compound, symmetry, system, theory, remark, result
cubic IrAl, Pm3̄m, "substrate-free layer, 1.06 nm thick, parallel to the (110) plane, 5-atomic-layer slab, ordered F adsorption on the top side at 7.9 × 10¹⁴ atoms/cm², conduction along [001] at 300 K, site-projected within atomic spheres", r2SCAN, -, "ballistic conductance fraction on the F adatoms 1.3 %; layer-resolved ballistic conductance fraction (layer 1 from the top, mixed Al–Ir plane) 19.9 %; layer-resolved ballistic conductance fraction (layer 2 from the top, mixed Al–Ir plane) 17.9 %; layer-resolved ballistic conductance fraction (layer 3 from the top, mixed Al–Ir plane) 13.7 %; layer-resolved ballistic conductance fraction (layer 4 from the top, mixed Al–Ir plane) 18.5 %; layer-resolved ballistic conductance fraction (layer 5 from the top, mixed Al–Ir plane) 28.6 %"
tetragonal CuAl₂, I4/mcm, "substrate-free layer, 0.99 nm thick, parallel to the (110) plane, ordered nitrogen adsorption at 4.9 atoms/nm² on the upper face of a slab of 9 atomic planes, each side ending in Al initially 1.35 Å from the Al plane beneath, conduction along [001] at 300 K, decomposed by atomic-sphere weights", r2SCAN, -, ballistic conductance fraction on the N adatoms 6.5 %; fraction of the ballistic conductance carried by layer 1 from the top (Al) 7.2 %; fraction of the ballistic conductance carried by layer 2 from the top (Al) 1.9 %; fraction of the ballistic conductance carried by layer 3 from the top (Cu) 22.7 %; fraction of the ballistic conductance carried by layer 4 from the top (Al) 6.1 %; fraction of the ballistic conductance carried by layer 5 from the top (Al) 9.5 %
hexagonal Ru, P6₃/mmc, "substrate-free layer, 0.94 nm thick, parallel to the (101̄0) plane, thickness 8 atomic layers, ruthenium outermost on each face, cut 0.78 Å above the subsurface layer, 300 K, current flow in the [12̄10] direction, resolved by atomic-sphere projection", r2SCAN, "magnetic here, unlike the bulk, perhaps spuriously; functionals differ widely on its moments", fraction of the ballistic conductance carried by layer 1 from the top 14.0 %; fraction of the ballistic conductance carried by layer 2 from the top 13.2 %; fraction of the ballistic conductance carried by layer 3 from the top 12.3 %; fraction of the ballistic conductance carried by layer 4 from the top 10.5 %
CoAl, Pm-3m, "free-standing 1.84 nm thick (100) film, 13 atomic layers, both faces Al-terminated, 300 K, current along [010], by projection on atomic spheres", PBEsol, -, fraction of the ballistic conductance carried by layer 1 from the top (Al) 2.1 %; fraction of the ballistic conductance carried by layer 2 from the top (Co) 19.5 %; fraction of the ballistic conductance carried by layer 3 from the top (Al) 0.8 %; fraction of the ballistic conductance carried by layer 4 from the top (Co) 14.7 %; fraction of the ballistic conductance carried by layer 5 from the top (Al) 0.5 %; fraction of the ballistic conductance carried by layer 6 from the top (Co) 12.1 %
MoP, P-6m2, "free-standing 2.39 nm thick (0001) film, 15 atomic layers, both faces Mo-terminated, 300 K, current along [11-20], by projection on atomic spheres", r2SCAN, -, fraction of the ballistic conductance carried by layer 7 from the top (Mo) 9.5 %; fraction of the ballistic conductance carried by layer 8 from the top (P) 0.8 %
hexagonal WC, P6̄m2, "substrate-free layer, 0.44 nm thick, parallel to the (112̄0) plane, 3 ML, T = 300 K, I ∥ [0001], atomic-sphere projection", r2SCAN, "magnetic here, unlike the bulk, perhaps spuriously; functionals differ widely on its moments; another spin state competes", "layer-resolved ballistic conductance fraction (layer 1 from the top, mixed W–C plane) 37.6 %; layer-resolved ballistic conductance fraction (layer 2 from the top, mixed W–C plane) 24.8 %"
orthorhombic NiSi, Pnma, "substrate-free layer, 3.07 nm thick, parallel to the (100) plane, atomic layers: 48, termination: Si on Ni (both surfaces), as-cut outer layer spacing: 0.87 Å, temperature: 300 K, current direction: [010], projection: atomic spheres", r2SCAN, -, fraction of the ballistic conductance carried by layer 7 from the top (Ni) 3.6 %; fraction of the ballistic conductance carried by layer 8 from the top (Si) 0.7 %; fraction of the ballistic conductance carried by layer 9 from the top (Si) 0.8 %; fraction of the ballistic conductance carried by layer 10 from the top (Ni) 3.1 %; fraction of the ballistic conductance carried by layer 11 from the top (Ni) 3.0 %; fraction of the ballistic conductance carried by layer 12 from the top (Si) 0.7 %
cubic CoSi₂, Fm3̄m, "substrate-free layer, 3.07 nm thick, parallel to the (111) plane, atomic layers: 30, termination: Si on Co (both surfaces), as-cut outer layer spacing: 0.77 Å, adsorbate: N (ordered, top surface, 8.2 atoms/nm²), temperature: 300 K, current direction: [101̄], projection: atomic spheres", r2SCAN, the adsorbed layer is unstable against desorbing as molecules, fraction of the ballistic conductance carried by layer 24 from the top (Si) 1.1 %; fraction of the ballistic conductance carried by layer 25 from the top (Si) 1.1 %; fraction of the ballistic conductance carried by layer 26 from the top (Co) 7.9 %; fraction of the ballistic conductance carried by layer 27 from the top (Si) 1.1 %; fraction of the ballistic conductance carried by layer 28 from the top (Si) 1.3 %; fraction of the ballistic conductance carried by layer 29 from the top (Co) 10.1 %